TaTiCo₄Al₂ in P4/mmm, no. 123
functional: OFR2
ΔE_f: -0.58 eV per atom

Hg₃PdGa₂Al₃ in P6̄2m, no. 189
functional: r²SCAN-L
ΔE_f: 0.04 eV per atom

CdZn3O4 in Cm
functional: GGA-PBEsol
ΔE_f: -1.34 eV per atom

Cs₆BiSbTe₆ in R3m, no. 160
functional: PET-OMAD-S (machine-learned potential)
ΔE_f: -0.76 eV per atom

ordered Mo₀.₅W₀.₅Pt₂ in C2/m, no. 12
functional: r2SCAN meta-GGA
ΔE_f: -0.37 eV per atom

WSnSeS3, sheet
functional: r2SCAN meta-GGA
ΔE_f: -0.30 eV per atom

MgAl₂Se₂S₂ in P4̄, no. 81
functional: GGA-PBEsol
ΔE_f: -1.07 eV per atom

BeCd₆S₇ in R3, no. 146
functional: PET-OMAD-S+D3(BJ) (machine-learned potential)
ΔE_f: -0.72 eV per atom

ordered Cd₀.₆₂₅Hg₀.₃₇₅S in P3m1, no. 156, P3m1 order with 12% unlike pairs
functional: DFT-LDA
ΔE_f: -0.51 eV per atom

Rb₂KCu₃Bi₂ in R3̄m, no. 166
functional: HSE06 hybrid DFT
ΔE_f: -0.20 eV per atom

Y₂CoIr₂Au in C2/m, no. 12
functional: HSE06 hybrid DFT
ΔE_f: -0.73 eV per atom

ordered SnS₀.₇₅Te₀.₂₅ in Amm2, no. 38
functional: r2SCAN meta-GGA
ΔE_f: -0.34 eV per atom

Hf4TiMo in Amm2
functional: N12
ΔE_f: 0.00 eV per atom

Pt₂Ga₂Sn in P3̄m1, no. 164
functional: HSE06 hybrid DFT
ΔE_f: -0.58 eV per atom

TaPd₆Sb in P4/mmm, no. 123
functional: optB86b-vdW
remark: doubtful: it includes the strain energy of another functional's geometry
ΔE_f: -0.41 eV per atom

In4Al3P4Sb3 in R3m
functional: GGA-PBEsol
ΔE_f: -0.17 eV per atom